DFT results

Compound  System  Method  Result
intermediate of the gas-phase ligand exchange ScCp2Cl + AlH3 → ScHCpCl + AlH2Cp  singlet state, old and new bonds both present  ωB97X-D3(BJ)  entropy relative to the separated reactants at 298 K and 1 bar -166.1 J/(mol K); Sc–Al distance for the extra bond between the two reactants 2.94 Å; bond order (Mayer) of the additional Sc···Al bonding interaction between the reactants 0.23; net Hirshfeld charge on the first reactant moiety 0.10 e
pre-reaction complex of the gas-phase ligand exchange NbI5 + Al(CH3)2Cl → NbClI4 + Al(CH3)2I  singlet state  ωB97X-D3(BJ)  entropy relative to the separated reactants at 298 K and 1 bar -169.3 J/(mol K); net Hirshfeld charge on the first reactant moiety 0.30 e